DFT results

compound  symmetry  theory  optical reflectivity R at 450 nm [%]  optical reflectivity R at 550 nm [%]  optical reflectivity R at 633 nm [%]  optical reflectivity R at 650 nm [%]
intermetallic LaPt4In6  I-42m  r²SCAN  57  57  54  53